Crystal  Space group  Case  Functional  Result
rhombohedral PdBa2Ge  R3m, #160  -  WC  density of electronic states g(E) within roughly 0.2 eV on either side of the Fermi level 0.465 states/eV per atom; average vF 3.849 10⁵ m/s
tetragonal Rh2WMg  P4/mmm, #123  Ta atom occupying a W lattice site, on 1 of 8 sublattice sites  DFT (PBEsol)  energy of substitution -0.85 eV
(101) tetragonal AuLaO surface  P4/nmm, #129  14.1 Å thick film  HSE06 hybrid DFT  calculated energy gap 0.81 eV
Ta2NbP3  R32  (10-10) surface, 8.2 Å film  DFT (PBEsol)  workfunction 4.17 eV